Calculated properties

Crystal; Space group; Theory; Result
FeNi3Y4O12; No. 2; r2SCAN+U; magnetic moment at the Fe site 3.64 Bohr magnetons
PuTl3Br2Cl6; No. 12; r2SCAN+rVV10; "magnetic moment at the Pu site 4.20 Bohr magnetons; magnetic moment at the Br site 0.04 Bohr magnetons"
UK2Cl4F2; No. 2; r2SCAN+U; "magnetic moment at the U site 1.60 Bohr magnetons; magnetic moment at the F site -0.03 Bohr magnetons"
InYbTlTe3; No. 63; r2SCAN+rVV10; magnetic moment at the Yb site 0.08 Bohr magnetons
NbSrF6; No. 166; r²SCAN; magnetic moment at the Nb site 0.49 Bohr magnetons
ZnPt3Ni12; No. 123; r²SCAN; magnetic moment at the Zn site -0.04 Bohr magnetons
InNi2Ba; No. 63; r²SCAN; magnetic moment at the Ni site 0.40 Bohr magnetons
MgSr2Ba2; No. 139; r²SCAN; "magnetic moment at the Ba site 0.03 Bohr magnetons; magnetic moment at the Mg site 0.09 Bohr magnetons"
antiperovskite Fe3SnN; Pm-3m; r²SCAN; "magnetic moment at the Fe site 2.14 Bohr magnetons; magnetic moment at the Sn site -0.10 Bohr magnetons; magnetic moment at the N site 0.06 Bohr magnetons"
Co5Fe2Ti; No. 139; r²SCAN; "magnetic moment at the Ti site -0.59 Bohr magnetons; magnetic moment at the Fe site 3.05 Bohr magnetons"
Tl3NpSn2Se6; C2/m; r2SCAN+rVV10; magnetic moment at the Np site 3.07 Bohr magnetons
Co5WTi6; No. 71; r²SCAN; magnetic moment at the W site 0.05 Bohr magnetons